With PBEsol, we obtain for Zn2Pb2SSe3 in #160 an effective mass of electrons of 0.59 mₑ.
Calculations on kyanite (Al2SiO5) ((100) plane strained biaxially by -2.4%) with rigid-ion Morse (force field) yield an elastic strain energy of 13.96 meV/atom and a mean in-plane stress (negative in compression) of -10.54 GPa.
Calculations on C8H8N2O2 in C2/c (at 3 GPa) with HISS yield a computed minimum direct energy gap of 3.753 eV.
With HSE06+D3, we obtain for AgNCO in P21/m (at 1.5 GPa) a computed minimum direct energy gap of 4.642 eV.